DFT results

KTlMnSnI6 (space group R3) / HSE06 hybrid DFT / density: 4.693 g/cm³ / mean distance to the nearest neighbour: 3.076 Å / lattice constant a: 8.387 Å / lattice constant c: 20.54 Å / mean distance from the K site to its 6 nearest neighbours: 3.611 Å
Li8AgAuBr6 (space group Immm) / HSE06 hybrid DFT / density: 4.226 g/cm³ / mean distance to the nearest neighbour: 2.712 Å / lattice constant a: 7.646 Å / lattice constant b: 7.791 Å / lattice constant c: 11.08 Å / mean distance from the Li site to its 6 nearest neighbours: 2.743 Å
tetragonal dicalcium stannate (Ca2SnO4) (space group I4/mmm) / r2SCAN meta-GGA / density: 4.527 g/cm³ / mean distance to the nearest neighbour: 2.069 Å / lattice constant a: 4.008 Å / lattice constant c: 12.00 Å / mean distance from the Sn site to its 6 nearest neighbours: 2.018 Å
tetragonal Ge2NiSeTe2 (space group I4/mmm) / r2SCAN meta-GGA (remark: not the ground state; doubtful) / density: 6.622 g/cm³ / mean distance to the nearest neighbour: 2.596 Å / lattice constant a: 4.051 Å / lattice constant c: 16.45 Å / mean distance from the Ni site to its 6 nearest neighbours: 2.755 Å
tetragonal AlB2InP4 (space group I-42m) / r2SCAN meta-GGA / density: 3.555 g/cm³ / mean distance to the nearest neighbour: 2.150 Å / lattice constant a: 5.000 Å / lattice constant c: 10.74 Å / mean distance from the P site to its 2 nearest neighbours: 2.070 Å
In4SiC4 (space group P63mc) / r2SCAN meta-GGA / density: 6.324 g/cm³ / mean distance to the nearest neighbour: 2.116 Å / lattice constant a: 3.601 Å / lattice constant c: 25.04 Å / mean distance from the In site to its first shell of neighbours: 2.296 Å
tetragonal Co3Rh5 (space group P4/mmm) / DFT (PBEsol) / density: 11.57 g/cm³ / mean distance to the nearest neighbour: 2.547 Å / lattice constant a: 2.630 Å / lattice constant c: 14.34 Å / mean distance from the Rh site to its 12 nearest neighbours: 2.612 Å
CuAg4Zn4 (space group I4/mmm) / r2SCAN meta-GGA / density: 9.231 g/cm³ / mean distance to the nearest neighbour: 2.675 Å / lattice constant a: 8.333 Å / lattice constant c: 3.920 Å / mean distance from the Cu site to its 12 nearest neighbours: 2.707 Å
cubic Ir7Sn (space group Fm-3m) / r2SCAN meta-GGA / density: 20.46 g/cm³ / mean distance to the nearest neighbour: 2.759 Å / lattice constant a: 7.805 Å / mean distance from the Sn site to its 12 nearest neighbours: 2.759 Å
rhombohedral Mg3O6W (space group R3) / r2SCAN meta-GGA / density: 5.589 g/cm³ / mean distance to the nearest neighbour: 1.956 Å / lattice constant a: 5.124 Å / lattice constant c: 13.83 Å / mean distance from the W site to its 6 nearest neighbours: 1.933 Å
tetragonal Cr5Ta3 (space group P4/mmm) / r2SCAN meta-GGA / density: 12.06 g/cm³ / mean distance to the nearest neighbour: 2.568 Å / lattice constant a: 3.008 Å / lattice constant c: 12.22 Å / mean distance from the Ta site to its 8 nearest neighbours: 2.663 Å
orthorhombic GeSi2TaW2 (space group Amm2) / r2SCAN meta-GGA / density: 12.48 g/cm³ / mean distance to the nearest neighbour: 2.575 Å / lattice constant a: 3.352 Å / lattice constant b: 4.289 Å / lattice constant c: 12.54 Å / mean distance from the Ta site to its 10 nearest neighbours: 2.729 Å
orthorhombic Cd2HgS4Sn (space group Cmmm) / r2SCAN meta-GGA / density: 6.540 g/cm³ / mean distance to the nearest neighbour: 2.760 Å / lattice constant a: 7.827 Å / lattice constant b: 11.08 Å / lattice constant c: 3.936 Å / mean distance from the Cd site to its 6 nearest neighbours: 2.774 Å
triclinic CoMn2O6Ta (space group P1) / DFT (PBEsol) / density: 7.008 g/cm³ / mean distance to the nearest neighbour: 1.932 Å / lattice constant a: 4.997 Å / lattice constant b: 5.087 Å / lattice constant c: 5.463 Å / mean distance from the Ta site to its 6 nearest neighbours: 2.005 Å
monoclinic AgMgSe4Zn2 (space group C2) / r2SCAN meta-GGA / density: 4.909 g/cm³ / mean distance to the nearest neighbour: 2.480 Å
orthorhombic La2NiSn (space group Pnma) / r2SCAN meta-GGA / density: 6.715 g/cm³ / mean distance to the nearest neighbour: 2.767 Å / lattice constant a: 8.438 Å / lattice constant b: 4.603 Å / lattice constant c: 11.59 Å / mean distance from the Sn site to its first shell of neighbours: 2.746 Å
Co5Pd4 (space group I4/mmm) / r2SCAN meta-GGA / density: 10.33 g/cm³ / mean distance to the nearest neighbour: 2.481 Å / lattice constant a: 7.816 Å / lattice constant c: 3.792 Å / mean distance from the Pd site to its 12 nearest neighbours: 2.669 Å
IrCr2PO8 (space group Cmmm) / r2SCAN meta-GGA (remark: doubtful) / density: 6.735 g/cm³ / mean distance to the nearest neighbour: 1.800 Å / lattice constant a: 6.187 Å / lattice constant b: 6.247 Å / lattice constant c: 5.808 Å / mean distance from the P site to its 6 nearest neighbours: 1.720 Å
monoclinic Mo17O47 (space group P2/m) / DFT (PBEsol) / density: 4.651 g/cm³ / mean distance to the nearest neighbour: 1.864 Å / lattice constant a: 12.29 Å / lattice constant b: 3.773 Å / lattice constant c: 18.80 Å / β of the conventional cell: 102.6 °
Ba2PtNiSe6 (space group Fm-3m) / r2SCAN meta-GGA / density: 6.753 g/cm³ / mean distance to the nearest neighbour: 2.665 Å / lattice constant a: 9.953 Å / mean distance from the Se site to its 2 nearest neighbours: 2.488 Å
rhombohedral Hf2Mn3Ru (space group R-3m) / DFT (PBEsol) / density: 12.18 g/cm³ / mean distance to the nearest neighbour: 2.584 Å / lattice constant a: 4.856 Å / lattice constant c: 12.48 Å / mean distance from the Ru site to its 6 nearest neighbours: 2.508 Å
rhombohedral AcBiCd2O6 (space group R3), ordering with R3 symmetry, 50% of pairs unlike / HSE06 hybrid DFT / density: 8.624 g/cm³ / mean distance to the nearest neighbour: 2.166 Å / lattice constant a: 5.905 Å / lattice constant c: 28.95 Å
cubic CoNi5S8 (space group F-43m), +1.6% uniaxial deformation along [110] / r2SCAN meta-GGA / density: 4.912 g/cm³ / mean distance to the nearest neighbour: 2.180 Å / shortest distance from S to its first shell of neighbours: 2.128 Å / longest distance from S to its first shell of neighbours: 2.289 Å / mean transverse strain: -0.486 %
tetragonal MgPt9Zr2 (space group P4/mmm) / DFT (PBEsol) / density: 17.40 g/cm³ / mean distance to the nearest neighbour: 2.787 Å / lattice constant a: 3.976 Å / lattice constant c: 11.85 Å / mean distance from the Zr site to its 12 nearest neighbours: 2.812 Å
μ-phase Ni6Ta7 / r2SCAN meta-GGA / density: 14.47 g/cm³ / mean distance to the nearest neighbour: 2.558 Å / lattice constant a: 4.900 Å / lattice constant c: 26.81 Å / mean distance from the Ni site to its 12 nearest neighbours: 2.670 Å
rhombohedral iron platinum (FePt) (space group R-3m) / r2SCAN meta-GGA / density: 14.89 g/cm³ / mean distance to the nearest neighbour: 2.681 Å / lattice constant a: 2.730 Å / lattice constant c: 13.01 Å / shortest distance from Pt to another atom: 2.681 Å; vs lab value: FePt (tetraferroplatinum, P4/mmm): density = 15.07 g/cm³
trigonal Cu2F6Mg (space group P-31m) / DFT (PBEsol) / density: 4.428 g/cm³ / mean distance to the nearest neighbour: 2.024 Å / lattice constant a: 5.107 Å / lattice constant c: 4.407 Å / mean distance from the Cu site to its 6 nearest neighbours: 2.024 Å
monoclinic AlNb8 (space group C2/m) / r2SCAN meta-GGA / density: 7.996 g/cm³ / mean distance to the nearest neighbour: 2.825 Å / lattice constant a: 10.32 Å / lattice constant b: 9.773 Å / lattice constant c: 3.353 Å / β of the conventional cell: 108.9 °
monoclinic Ge4S3Se3Sn2 (space group Cm) / DFT (PBEsol) / density: 5.345 g/cm³ / mean distance to the nearest neighbour: 2.613 Å / lattice constant a: 20.19 Å / lattice constant b: 3.958 Å / lattice constant c: 7.126 Å / β of the conventional cell: 110.0 °
monoclinic Al7Cu6Pd (space group P2/m) / r2SCAN meta-GGA / density: 6.134 g/cm³ / mean distance to the nearest neighbour: 2.553 Å / lattice constant a: 6.699 Å / lattice constant b: 2.904 Å / lattice constant c: 9.520 Å / β of the conventional cell: 98.52 °
Sr2NiSi3 (space group P-62m) / r2SCAN meta-GGA / density: 3.999 g/cm³ / mean distance to the nearest neighbour: 2.660 Å / lattice constant a: 10.94 Å / lattice constant c: 3.826 Å / mean distance from the Sr site to its first shell of neighbours: 3.547 Å
hexagonal tin monocarbide (SnC) (space group P-6m2) / r2SCAN meta-GGA / density: 7.493 g/cm³ / mean distance to the nearest neighbour: 2.445 Å / lattice constant a: 3.320 Å / lattice constant c: 3.034 Å / shortest distance from Sn to another atom: 2.445 Å